Calculated properties

CrB-type HfPt, element: Pt; r2SCAN; E_surf for the lowest-energy termination of the most easily formed face 1.85 J m-2; Φ (lowest-energy face, lowest-energy termination) 4.10 eV; top-view Pt coverage of the most stable facet 46 %
YIrZn (Cmcm, No. 63); r2SCAN; E_surf for the lowest-energy termination of the most easily formed face 1.25 J m-2; Φ (lowest-energy face, lowest-energy termination) 3.47 eV
Ba3ZnGa (Cmcm); r2SCAN+rVV10; E_surf for the lowest-energy termination of the most easily formed face 0.27 J m-2; Φ (lowest-energy face, lowest-energy termination) 2.57 eV
Ba₅La₃Sb₆ (P2₁, No. 4); r2SCAN+rVV10; E_surf for the lowest-energy termination of the most easily formed face 0.56 J m-2; Φ (lowest-energy face, lowest-energy termination) 2.19 eV
Sc₅Se₆ (C2/m, No. 12); r2SCAN; E_surf for the lowest-energy termination of the most easily formed face 0.50 J m-2; Φ (lowest-energy face, lowest-energy termination) 3.36 eV
Hf₄C₃ (Pm3̄m, No. 221); r2SCAN; E_surf for the lowest-energy termination of the most easily formed face 1.75 J m-2; Φ (lowest-energy face, lowest-energy termination) 3.36 eV
CsSc₁₀Te₁₂ (P3̄, No. 147); r2SCAN; E_surf for the lowest-energy termination of the most easily formed face 0.22 J m-2
BaW₂₄Al₄B₂₄As₂ (P4̄2m, No. 111); r2SCAN; E_surf for the lowest-energy termination of the most easily formed face 0.58 J m-2